Formula, Symmetry, Theory, Result
tetragonal gadolinium disilicide, -, r²SCAN, perceptual lightness L* 81; color coordinate a* 2; b* 5; CIELAB chroma C* 6
Ca3Cu3Ga, No. 12, r²SCAN, atomic volume 21.9 Å³ per atom
NiAs-type magnesium selenide, No. 194, r²SCAN, C11 121 GPa; C12 47.1 GPa; C13 27.3 GPa; C33 150 GPa; C44 29.9 GPa
RbPd2Se3, No. 166, HSE06, calculated E_g^dir 1.31 eV; calculated band gap with SOC 1.15 eV; calculated min. direct gap (incl. SOC) 1.15 eV
praseodymium formate (Pr(HCO2)3), No. 160, r²SCAN, energy separation ΔE to the next valence band 0.00 eV
Sr2PtGa10, No. 139, r²SCAN, average interband dielectric loss factor ε″ over the 800–2500 nm band 36
KCoTeO6, No. 149, r2SCAN+U, m_e* in the ab plane 6.1 m₀; electron m* (∥ c) 18 m₀
CoNi2RhIr, No. 11, r²SCAN, "free-carrier plasma frequency 3.79 eV; v_F,rms 2.51 ×10⁵ m/s; product of resistivity and mean free path 10.2 ×10⁻¹⁶ Ω m²; minimum unscreened plasma frequency 3.50 eV; maximum plasma frequency 3.93 eV; product of bulk resistivity and mean free path (ρ_0λ) along the optimal axis 9.34 ×10⁻¹⁶ Ω m²"